Calculated properties

tetragonal LaAg$_{2}$Ga$_{2}$ (space group I4/mmm, #139) by DFT-LDA (remark: without LO-TO splitting) → top zone-centre optical mode 235 cm-1
trigonal BaMgPd$_{2}$Zn$_{2}$ (space group P$\bar{3}$m1, #164) by WC → electronic DOS in a window of about ±0.2 eV centered on the Fermi energy 0.409 states/eV per atom
orthorhombic LaYCu$_{2}$In$_{6}$ (space group Amm2, #38) by DFT (PBEsol) → incompressibility 73 GPa
tetragonal ZrInZn$_{2}$ (space group I$\bar{4}$m2, #119) by MACE-MPA-0 (machine-learned potential) → incompressibility 78 GPa
tetragonal B$_{3}$N$_{2}$P (space group I$\bar{4}$m2, #119) by GAM → lowest q = 0 optical phonon frequency ν$_{opt}$ (minus sign if imaginary) 366.0 cm-1, ε$_{∞}$ (isotropic average) 7.701, polarization-averaged long-wavelength refractive index 2.775
SrGaAlS4 (space group P4/nbm) by HLE16 → ε$_{∞}$ (isotropic average) 3.964, polarization-averaged long-wavelength refractive index 1.991, birefringence (n$_{e}$ − n$_{o}$) 0.174
TaNiCu4 (space group F-43m) by SevenNet-l3i5 (machine-learned potential) → polycrystalline longitudinal sound velocity 5.320 km/s, transverse elastic wave velocity in the polycrystal 2.058 km/s, Debye temperature derived from elastic moduli 299.4 K
Mg3HgO4 (space group P3m1) by PET-OMAD-S (machine-learned potential) → incompressibility 107 GPa
CoZnSn2O6 (space group R3) by DFT-LDA → net spin moment 0.30 μB per atom
orthorhombic Sr$_{3}$SSe$_{2}$ (space group Immm, #71) by G0W0+BSE → real part of the complex refractive index at 589 nm with excitonic effects 2.288
NaIn2GaI4 (space group P2/m), +0.75% uniaxial strain along [001] by DFT (PBEsol) → elastic strain energy 0.085 meV per atom, uniaxial stress (tension positive) 0.101 GPa
CTiV (space group P3m1), 3 + 3 superlattice by GFN1-xTB (tight binding) → atomic volume 11.4 A^3/atom